NiIr5 [P-6m2]; PBEsol; volume: 13.6 Å³/atom
FeAl [Pm-3m]; LDA; net magnetization: 0.32 μ_B/atom
BaIr2Si2 [I4/mmm]; LDA; density of electronic states g(E) within roughly 0.2 eV on either side of the Fermi level: 0.262 states/eV per atom
SnGe4C7 [P3m1]; LDA; E_form: 0.77 eV/atom
AlBN2 [P-4m2]; TPSS; computed VBM–CBM gap: 3.08 eV
La2Y2PSbBi2 [P2/m]; HISS; volume: 31.3 Å³/atom
BaRu2C2 [I4/mmm]; PET-OMat-S (machine-learned potential); volume: 16.9 Å³/atom
Si [Ia-3], +3% uniaxial strain along [001], other dimensions held; SG4; E_strain: 8.138 meV per atom; uniaxial stress (+ tensile, − compressive): 4.704 GPa
LiZn2GaS4 [I-42m]; LDA; effective mass of electrons: 0.22 m₀
BiSbAlS4Br [Cm], biaxially strained by -2.4% in the (001) plane, cell otherwise fixed; r2SCAN+D3(BJ); E_strain: 10.62 meV per atom; avg. in-plane stress (+ = tension): -3.220 GPa
PtPd [P-6m2]; PET-OMAD-S (machine-learned potential); volume: 14.8 Å³/atom
V2MoN3 [R32]; HSE06; density of electronic states g(E) within roughly 0.2 eV on either side of the Fermi level: 0.285 states/eV per atom; Hill shear modulus: 287.4 GPa; Young's modulus (Voigt–Reuss–Hill average): 692.1 GPa; C11: 746.0 GPa; C12: 188.6 GPa; C13: 172.1 GPa
rock-salt SrO [Fm-3m], +0.5% uniaxial strain along [110]; HSE06+BSE; electron–hole binding energy of the lowest direct excitonic state: 0.431 eV; E_opt (first bright exciton): 4.433 eV; n at 589 nm including e–h interaction: 2.070; vs lab value: unstrained SrO (Fm-3m): refractive index 1.87 (at 589.3 nm, 293 K)
In2SnGeTe4 [P2/m]; mBEEF; density of electronic states g(E) within roughly 0.2 eV on either side of the Fermi level: 0.408 states/eV per atom
titanium orthosilicate (TiSiO4) [I-4], -1% isotropic strain within the (001) plane; HSE06; computed minimum direct band gap: 6.119 eV
Pb4SeTe3 [Cmmm]; mBEEF; computed minimum direct band gap: 0.697 eV